- SrAg4Zn [P3m1], Ca substituting for Sr, 1 in 9: r2SCAN substitution energy E$_{sub}$ 0.14 eV
- Ta2WAl [P4/mmm]: r2SCAN+SOC V/N 16.8 Å3/atom
- CaV2O5 [Pmmn], Ta substituting for V, 1 in 8: PBEsol+DMFT largest long-lived d-shell local moment in the paramagnetic state 1.411 Bohr magnetons, largest equal-time local magnetic moment of any d shell 1.871 Bohr magnetons
- Pd$_{12}$GaSb$_{3}$ [P4/mmm], neutral Ga-on-Pd antisite (site 1 of 5), 32-atom simulation cell: r2SCAN DOS within ~0.4 eV of E$_{F}$ 0.533 states/eV per atom